Al₅Ga₂As₅Sb₂ (R3m, no. 160) / HSE / mean electron effective mass 0.35 electron masses
Hg₃As₂Br₂ (P1̄, no. 2) / r2SCAN+D3(BJ) (remark: doubtful) / mean electron effective mass 0.42 electron masses